Computed values

PBE0-D3(BJ)//ωB97X-D3(BJ) predicts that the gas-phase dissociative electron attachment e⁻ + AlCpMe2 → AlMe2 + Cp⁻ (remark: not checked against measurements) has a thermodynamic threshold energy at 0 K of 1.58 eV.
HSE06 gives an O vacancy with Mg in place of Hf beside it near the interface of amorphous HfO2 on amorphous In2O3 (0.0 Å into the amorphous HfO2 from interface 1) (remark: one site in one model; shallow levels aren't counted) a lowest-formation-energy charge state with the Fermi level at the valence band edge of amorphous In2O3 of 2 e and a stable charge state with the Fermi level at the conduction band minimum of a-In2O3 of 0.00 e.
transition-state theory on optB88-vdW//r2SCAN+rVV10 gives the reaction HfCp(NMe2)3 → Hf(C5H5)(NMe2)2* + NMe2* (HfCp(NMe2)3 = (cyclopentadienyl)tris(dimethylamido)hafnium) at a full inhibitor layer of methanesulfonic acid (bound by MeSO3H → CH3SO3* + ½ H2; 5.7 per nm²) on bare Ru(0001) (1.57 nm² cell, gas at 10 Pa) (remark: not checked against measurements; a structure isn't fully relaxed; an inhibitor lifts off the surface, over an unknown barrier; from a constrained structure, not a true saddle; includes a rearrangement of the surface; its electronic state is in doubt; the inhibitors move aside, over an unknown barrier; with estimated vibrations) a decadic logarithm of the rate coefficient in s⁻¹ for reaction out of the adsorbed state at 250 °C of -30.6.
LAK + defect scattering theory predicts that Sb on Au's site in Au (Fm-3m) has a specific residual resistivity (dilute limit) of 6.94 μΩ cm per at.%.
PBE0-D3(BJ)/SMD//B3LYP-D4 predicts that hydrolysis of the Si–Ge bond in the SiGe cluster model SiH2(OH)-Ge(SiH3)3 by H2O in aqueous solution (alternative direct route with no adduct rather than the lowest route found, in neat water with 3 additional explicit waters) (remark: this method missed its lab check; ωB97M-V's barriers for Ge and SiGe are far above those from measured etch rates) has a largest free energy barrier at 25 °C measured from the reactants or any preceding minimum of 55.8 kJ mol⁻¹.
B2GP-PLYP-D3(BJ)//ωB97X-D3(BJ) predicts that the gas-phase dissociative electron attachment e⁻ + AlH2Me → AlHMe + H⁻ (remark: not checked against measurements) has a thermodynamic threshold energy at 0 K of 3.02 eV.
r2SCAN ΔSCF predicts that an interstitial hydrogen atom complexed with zirconium substituting for aluminum in alpha-Al2O3 (R-3c) (charge 0, atom: Al with 1 H at 1.79 Å and 6 O at 1.89 to 2.05 Å, 1.8 Å from the defect) (remark: such values missed their lab check, which had only other elements) has an Al 2p core-level shift relative to the perfect crystal of 0.11 eV, an initial-state Al 2p binding-energy shift with respect to the pristine crystal of 0.25 eV and a final-state contribution to the Al 2p core-level shift relative to the perfect crystal of -0.14 eV.
rev-vdW-DF2 gives interstitial oxygen just below the Al/Sc-terminated (111) surface of Al3Sc (O adlayer at 4.6 at./nm² (4 at./cell), most weakly held atom buried at its energetically preferred site 2.15–4.3 Å down, rest of the layer still on the surface) a maximum host-atom displacement induced by all O atoms in the cell of 0.33 Å and a total strain energy of the substrate in the simulation cell, arising from all its O atoms of 0.71 eV.
r2SCAN-D4//ωB97X-D3(BJ) predicts that the gas-phase dissociative electron attachment e⁻ + GeH(OMe)3 → GeH(OMe)2 + OCH3⁻ (remark: not checked against measurements) has a thermodynamic threshold energy at 0 K of 2.18 eV.
r2SCAN+rVV10 predicts that a slab model of the monoclinic HfO2 (111) surface (P21/c, free-standing, 5 cation layers) (surface loading of 3 NH3 for every 49 Å² of each face) (remark: not checked against measurements) has a mean cation Bader charge Q_B in cation layer 1 from the surface, averaged over the upper and lower faces of 2.62 e, a mean cation Bader charge Q_B in cation layer 2 from the surface, averaged over the upper and lower faces of 2.65 e and a mean cation Bader charge Q_B in cation layer 3 from the surface, averaged over the upper and lower faces of 2.65 e.
rev-vdW-DF2//r2SCAN+rVV10 gives the etch step (*O)2HfF2 + HF(g) → (*O)HfF3 + *OH (HF breaking the Hf-O back bond; once the site has reacted with 1 HF; Hf in place of the reacting Si atom; the site also has a dative bond to *OH) on single-silanol-terminated (101) surface of α-cristobalite SiO2 with a hydroxyl density of 4.9 nm⁻² (lateral cell size: 1.63 nm²) (remark: not checked against measurements) an E_ads = E(surface + reactant) − E(surface) − E(reactant) of -0.64 eV and an E_rxn (product minus isolated reactants) of -0.49 eV.
r²SCAN gives an O atom (bonded to 2 In, 1 Ga and 1 Zn; 3.75 Å from the defect) at an O vacancy (charge +2; the missing O was bonded to 1 In, 1 Ga and 1 Zn; nearest metals In at 2.1 Å, Ga at 2.3 Å, Zn at 2.4 Å, In at 3.0 Å and In at 3.4 Å) in amorphous InGaZnO4 (remark: such values missed their lab check; a learned potential made the glass) a ¹⁷O quadrupole coupling C_Q (eQV_zz/h) of -1.92 MHz and an electric field gradient asymmetry parameter of 0.38.